HISS gives a fluorite-type radium difluoride(111) slab (11.0 Å thick film) an electron affinity of 0.9 eV.
DFT-r2SCAN predicts that the (11-20) surface of BeHgZn2S4 (space group R3m) (7.5 Å film) has an electron affinity of 4.0 eV.
optB86b-vdW gives a CsInBr2(001) slab (space group C2/c) (16.7 Å thick film) an electron affinity of 2.3 eV.
DFT (LDA) gives a sheet of Mn2SnS6 (space group C2/m) (1 layer) an electron affinity of 5.9 eV.